First-principles data

At the AK13 level, monoclinic NaAgO₂ (C2/c) (remark: doubtful) shows a conduction-band effective mass of 2.28 mₑ.